Calculated properties

Calculations on an O atom (bonded to 3 In; 3.70 Å from the defect) at an O vacancy (charge 0; the missing O was bonded to 3 In and 1 Zn; nearest metals In at 1.8 Å, Zn at 2.4 Å, In at 2.6 Å, In at 2.7 Å and In at 3.0 Å) in amorphous indium zinc oxide with an atomic In:Zn ratio of 5:1 with r²SCAN (remark: such values missed their lab check; a learned potential made the glass; it may ionize in a larger cell) yield a quadrupole coupling C_Q of ¹⁷O of 5.65 MHz and a field-gradient asymmetry η of 0.68.
With HSE06 on r2SCAN geometries, we obtain for an O atom (bonded to 3 In and 1 Zn; 3.74 Å from the defect) at interstitial H (charge -1; as a hydroxyl; nearest metals Ga at 2.3 Å, Ga at 2.4 Å, Zn at 2.6 Å, Zn at 2.6 Å and Zn at 2.6 Å) in amorphous In-Ga-Zn oxide (In:Ga:Zn = 2:1:1) (remark: such values missed their lab check; a learned potential made the glass; it may ionize in a larger cell; metals trap two of the electrons, and in HSE06 such forms are almost never as stable as charge +1) a quadrupole coupling C_Q of ¹⁷O of 2.95 MHz.
Calculations on an O atom (bonded to 3 Ga; 2.90 Å from the defect) at an O vacancy (charge +2; the missing O was bonded to 2 In and 1 Ga; nearest metals In at 2.0 Å, In at 2.4 Å, Ga at 2.6 Å, Ga at 3.0 Å and Ga at 3.4 Å) in amorphous multicomponent oxide with In, Ga and Zn cations in a mole ratio of 3:2:1 with LAK on r2SCAN geometries (remark: such values missed their lab check; a learned potential made the glass) yield a quadrupole coupling C_Q of ¹⁷O of 4.13 MHz.
With r2SCAN with semicore states, we obtain for an O atom (bonded to 1 In, 1 Ga and 1 Zn at 1.80 to 2.14 Å) in amorphous multicomponent oxide with In, Ga and Zn cations in a mole ratio of 3:1:2 (defect-free quenched configuration #3) (remark: such values missed their lab check; a learned potential made the glass) a quadrupole coupling C_Q of ¹⁷O of 4.92 MHz.